Calculated properties

compound; space group; system; functional; calculated energy band gap [eV]
LaYIrGa(010) surface; No. 38; 10.4 Å film; HISS; 0.00
MgPtIn; -; (110)-cut slab, about 11 Å thick, with Cd for the outermost In; HSE06; 0.00
Hf₃O(112̄0) surface; No. 182; 8.3 Å film; r2SCAN; 0.00
Sc₃HfC₂S₂(112̄0) surface; No. 156; 6.8 Å film; HSE06; 0.00